DFT results

Calculations on wolframite-type MoNiO4 ((010) in-plane biaxial strain of +2%) with LDA (remark: not the ground state) yield a net magnetization of 0.33 Bohr magnetons per atom.

Calculations on Rb2V2BrCl5 (space group Amm2) with WC (remark: not the ground state; doubtful) yield a net magnetization of 0.45 Bohr magnetons per atom.

Calculations on tetragonal CuMn3N (space group P-4m2) (cell parameters taken from Mn3GaN) with r2SCAN yield a net magnetization of 0.00 Bohr magnetons per atom.

Calculations on ZrVO4 (space group Pc) with HSE06 yield a net magnetization of 0.17 Bohr magnetons per atom.